Computed values

With DFT-r2SCAN, we obtain for the (31-1) surface of Y2Zr2N3 (space group C2/m) (remark: on (31−1), next to Zr) a ΔE‡_diss from H$_2$(g) (r²SCAN) of 0.026 eV.
With DFT-r2SCAN, we obtain for the (110) surface of ZnInGeAs3 (space group I-42d) (remark: on (110), next to As and Ge) a ΔE‡_diss from H$_2$(g) (r²SCAN) of 0.545 eV, a dissociation barrier of adsorbed H$_2$ (r2SCAN) of 0.60 eV, a r2SCAN transition-state energy for H$_2$ dissociation of 0.55 eV and a r2SCAN dissociative adsorption energy of H$_2$ (adjacent fragments) of -0.21 eV.